GGA-PBEsol predicts that Mg2MnCoNi4N2 (space group I4/mmm) (remark: not the ground state) has an atomic volume of 10.8 Å3/atom. rev-vdW-DF2 gives Lu2S2Te (space group Immm) a theoretical band gap Eg of 1.40 eV. GGA-PBEsol gives Zr substituting for In in rock-salt InP (space group Fm-3m) (1 in 16) a density of electronic states g(E) within roughly 0.4 eV on either side of the Fermi level of 0.448 states/eV per atom. PBEsol+D3(BJ) predicts that cesium potassium bromide (CsK2Br3) (space group Immm) has a theoretical Eg (direct) of 4.130 eV. PET-OMat-S (machine-learned potential) predicts that Sc4ZrRh (space group C2/m) has a formation energy per atom of -0.32 eV per atom. OFR2 gives the (10-10) surface of HfPdSi (space group P-62m) (18.9 Å film) a density of electronic states g(E) within roughly 0.2 eV on either side of the Fermi level of 0.347 states/eV per atom. GGA-PBEsol gives neutral lithium in an interstitial position in francium osmium fluoride (FrOsF6) (space group R-3) (24-atom supercell) a largest host-atom relaxation distance of 0.729 Å. HSE06 gives the (110) surface plane of TiCo2Al2 intermetallic (space group I4mm) (slab thickness = 11.9 Å) a theoretical band gap Eg of 0.00 eV. HISS gives a sheet of LiTlCl4 (space group C2/m) (3 layers) (remark: doubtful) a harmonic mean of the directional hole effective masses of 1.375 m_e. EV93 gives a neutral zinc-on-tellurium antisite in CdZn3Se3Te (space group R3m) (32-atom supercell) a cell spin magnetic moment of 2.001 μ_B and a largest atomic spin magnetic moment of 0.217 μ_B. r²SCAN gives a neutral Hf-on-Nb antisite in Hf3NbC2Si2 (space group P3m1) (32-atom cell) a density of electronic states g(E) within roughly 0.4 eV on either side of the Fermi level of 0.369 states/eV per atom. r²SCAN gives neutral hydrogen in an interstitial position in defect chalcopyrite mercury thiogallate (space group I-4) (35-atom supercell, elemental reference states) a formation enthalpy of 1.58 eV. rVV10 predicts that Zr substituting for Ti in TiPdTe4 (space group P-3m1) (1 in 4) has a substitution energy of -0.59 eV. r²SCAN predicts that the (100) surface of Nb3MoCN2 (space group Immm) (10.9 Å film) has a workfunction of 3.34 eV. HSE06 gives a neutral vacant germanium site in Sn2GeSi (space group Ama2) (32-atom supercell, elemental reference states) (remark: doubtful: it includes the strain energy of another functional's geometry) a formation enthalpy of 0.60 eV. r²SCAN+SOC gives the (110) surface of HfPd2Au (space group P4/mmm) (9.7 Å film) a workfunction of 4.58 eV. PET-OMat-S (machine-learned potential) gives a bismuth atom occupying a selenium lattice site (site 3 of 6) in In5Ga3Te2Se6 (space group P1) (sublattice concentration 1/12) (remark: doubtful: it includes the strain energy of another functional's geometry) a substitution energy of 1.83 eV. TM predicts that a molybdenum atom occupying a hafnium lattice site (3-fold site) in hafnium cobalt antimonide (Hf5Co2Sb) (space group Fmmm) (sublattice concentration 1/20) has a density of electronic states g(E) within roughly 0.4 eV on either side of the Fermi level of 0.968 states/eV per atom. GGA-PBEsol gives RuRh2Pt (space group I-4m2) a density of electronic states g(E) within roughly 0.2 eV on either side of the Fermi level of 1.180 states/eV per atom, an average electron speed at the Fermi level of 4.482 10⁵ m/s, a G_Hill of 179.2 GPa, a Young's modulus (Voigt–Reuss–Hill average) of 450.4 GPa, a single-crystal elastic constant C11 of 489.6 GPa and a single-crystal elastic constant C12 of 216.7 GPa. LDA gives the (010) surface plane of CsHgFCl2 (space group P2_1/m) (slab thickness = 6.7 Å) (remark: doubtful: it includes the strain energy of another functional's geometry) a surface energy σ of 0.22 J m⁻². HISS predicts that NbW3S7Te (space group P3m1) has a density of electronic states g(E) within roughly 0.4 eV on either side of the Fermi level of 0.184 states/eV per atom. GGA-PBEsol predicts that the (010) surface of FeNiSe4 (space group P21/c) (11.6 Å film) has a mean nearest-neighbor separation of 2.328 Å, a slab thickness between the outermost nuclei of 10.19 Å and a minimum distance between any two atoms of 2.241 Å. HISS predicts that a neutral tin-on-germanium antisite (site 2 of 6) in tin germanide (Sn2Ge3) (space group Cm) (30-atom supercell) has a density of electronic states g(E) within roughly 0.4 eV on either side of the Fermi level of 0.030 states/eV per atom. LDA predicts that the (100) surface plane of zirconium gallium selenide (ZrGaSe) (space group P4/nmm) (slab thickness = 5.5 Å) (remark: doubtful: it includes the strain energy of another functional's geometry) has a surface energy σ of 1.61 J m⁻². r²SCAN gives the (100) surface plane of yttrium tantalate (space group Pmn2_1) (slab thickness = 8.9 Å) an ionization energy of 5.35 eV. GGA-PBEsol gives the (11-20) surface plane of Ta3Cu2Al3 intermetallic (space group P3m1) (slab thickness = 6.5 Å) a surface energy σ of 1.85 J m⁻². r²SCAN predicts that a copper atom occupying a silver lattice site (site 1 of 2) in PtAg3 intermetallic (space group I4/mmm) (sublattice concentration 1/24) has a substitution energy of 0.21 eV. GGA-PBEsol gives the (001) surface plane of Pt3Au2Cu4 intermetallic (space group C2/m) (slab thickness = 15.6 Å) a workfunction of 5.22 eV. LDA gives the (010) surface plane of Ti5In intermetallic (space group Amm2) (slab thickness = 8.8 Å) a workfunction of 3.44 eV. GGA-PBEsol predicts that gallium aluminum nitride (Ga2Al3N5) (space group C2/m) has a formation energy per atom of -0.86 eV per atom. MACE-MPA-0 (machine-learned potential) gives Ge3SiC4 (space group Cm) a formation energy per atom of 0.67 eV per atom. LDA predicts that the (110) surface plane of strontium technetium oxide (SrTcO3) (space group C2/m) (slab thickness = 10.4 Å) (remark: doubtful: it includes the strain energy of another functional's geometry) has a surface energy σ of 0.90 J m⁻².